DFT results

[r2SCAN] ZnGa2SiAs4 (I-42m): rigidity modulus = 48 GPa, Young modulus = 119 GPa
[r2SCAN] Fe24BP11 (P-62m): net magnetization = 1.11 μB per atom
[r2SCAN+rVV10] PdScTe3 (C2/m): ΔE_f = -0.70 eV/atom
[r2SCAN+rVV10] RuPoBr6 (Cm): ρ = 5.18 g/cm3, energy relative to competing phases = 71 meV/atom, cohesive energy of the solid = 2.64 eV/atom
[r2SCAN+U] gamma-LiFeO2: volume per atom = 8.9 Å^3/atom
[r2SCAN] Nb8Tc2O25 (I-4) (remark: the magnetic order is undecided): site magnetic moment (max.) = 0.26 μ_B, net magnetization = 0.01 T, abs((N_↑ − N_↓)/(N_↑ + N_↓)) at E_F = 70 %
[PBEsol+DMFT at 600 K] YTi3O6 (Ia-3), double counting: following, bands: pbesol, kelvin: 600: share of a single magnetic ion species in the poorer gap edge's states by dynamical mean field theory (DMFT) = 89 %
[r2SCAN+U] Ba2NiPdO5 (C2/c): net magnetization = 0.00 μB per atom
[r2SCAN+rVV10] Li2C2O4·6H2O (P-1): bulk modulus B_0 = 24 GPa
[r2SCAN+rVV10] BiTeF (P3m1): volume per atom = 24.8 Å^3/atom
[r2SCAN] CuGa3O5 (P63mc): ρ = 6.03 g/cm3, energy relative to competing phases = 211 meV/atom, cohesive energy of the solid = 4.58 eV/atom, DOS at the Fermi level = 0.05 per eV per atom
[r2SCAN+U] LiFe(SO4)F (P-1): bulk modulus B_0 = 74 GPa
[PBEsol] Co3Ni2Rh6Be2Al3 (P4/mmm): ρ = 8.96 g/cm3, DOS at the Fermi level = 0.59 per eV per atom
[r2SCAN] Sr3LaWN5 (P-1): ρ = 6.13 g/cm3, energy relative to competing phases = 77 meV/atom, cohesive energy of the solid = 5.30 eV/atom
[r2SCAN] Mn3OsIr8B4 (R3m): ρ = 16.23 g/cm3, energy relative to competing phases = 84 meV/atom, cohesive energy of the solid = 6.48 eV/atom, DOS at the Fermi level = 0.44 per eV per atom
[r2SCAN+rVV10] GaNbWS5 (Pm): ΔE_f = -0.95 eV/atom
[r2SCAN+rVV10] CoRu2S6 (P21/c): volume per atom = 14.5 Å^3/atom
[r2SCAN] FrRb2NaRu2O8 (P-3m1): ρ = 4.69 g/cm3, energy relative to competing phases = 0 meV/atom
[r2SCAN+rVV10] HgThMoSe6 (Pc): volume per atom = 25.2 Å^3/atom
[the RPA on formation and cohesion (on r2SCAN's orbitals)] BaSr5O6 (C2/m): cohesive energy in the random-phase approximation = 5.00 eV/atom, RPA-calculated E_form = -2.98 eV/atom
[HSE06] LiCa2CuSeS2 (R-3m): calculated minimum direct energy gap = 2.82 eV
[r2SCAN] Co2GaAl (P4/mmm): site magnetic moment (max.) = 0.64 μ_B, net magnetization = 0.00 T, abs((N_↑ − N_↓)/(N_↑ + N_↓)) at E_F = 0.00 %, ferromagnetic stabilization energy relative to the lowest competing magnetic order = -34 meV per magnetic atom
[PBEsol] YCoC (P42/mmc), (113) surface: surface energy per unit area = 2.02 J m⁻²
[r2SCAN+rVV10] NaMnAs (P4/nmm): rigidity modulus = 29 GPa, Young modulus = 71 GPa
[r2SCAN] MnRuGa6 (Cmmm): site magnetic moment (max.) = 1.69 μ_B, net magnetization = 0.00 T, ferromagnetic stabilization energy relative to the lowest competing magnetic order = -31 meV per magnetic atom
[r2SCAN+rVV10] Mg3Sb2As4 (Cm): ΔE_f = -0.41 eV/atom
[r2SCAN+rVV10] BeAl2TeSe3 (P1): bulk modulus B_0 = 50 GPa
[r2SCAN+rVV10] Sn3SiO5 (P-6): net magnetization = 0.00 μB per atom
[r2SCAN+U] Cu2NiHfO6 (R3): ΔE_f = -1.59 eV/atom
[r2SCAN] CuGa3O6 (R-3): ρ = 6.39 g/cm3, energy relative to competing phases = 35 meV/atom, cohesive energy of the solid = 4.63 eV/atom
[HSE06] CoSb2O4 (P42/mbc): calculated E_g = 2.78 eV
[r2SCAN+rVV10] LiGaP4O12 (Pbcn): calculated E_g = 6.17 eV